DFT (PBEsol) predicts that B on N's site next to interstitial H in h-BN in P63/mmc (at the measured lattice, charge -1, Cs symmetry) has a d_min(B–H) at the defect of 1.226 Å.